At the HSE06-D3(BJ)//r2SCAN+rVV10 with a CCSD(T) cluster correction level, the reaction O-SiHMe2* + H2O → O-SiMe2(OH)* + H2 (co-reactant's ligand exchange; following O-H* + SiH2Me2 → O-SiHMe2* + H2; the grafted Si is bonded to one O of the surface) on hydroxylated α-cristobalite SiO₂(101) (single silanols, 4.9 OH/nm²) (calculated in a cell of 1.63 square nanometers) (remark: not checked against measurements) shows an E_ads before reaction (negative = bound) of -0.62 eV, a ΔE_rxn (separated reactants → separated products) of -1.35 eV, a ΔE (separated reactants → adsorbed products, before desorption) of -1.43 eV and an energy of desorption of the volatile reaction product of 0.08 eV.